* InGaAl₂O₆ (No. 146), ε_biax = -2.4% in the (10-10) plane: DFT (PBEsol) c lattice constant 13.23 Å, mass density 5.837 g/cm^3, average nearest-neighbor distance 1.888 Å, shortest bond length from Ga to its first coordination sphere 1.897 Å, longest Ga–X distance (X = first-shell neighbor) 2.143 Å, ε⊥ (normal to the (10-10) plane) 1.902 %